formula	space group	system	theory	elastic stiffness c44 [GPa]	Poisson's ratio ν_H in the Hill approximation	polycrystalline P-wave velocity [km s⁻¹]	speed of sound (shear waves, polycrystal) [km s⁻¹]	elastic Debye temperature θ_D [K]
NiPt₆Ru	P4/mmm	in the RuIr₆Ni lattice	SevenNet-0 (machine-learned potential)	127.5	0.401	4.695	1.905	265.9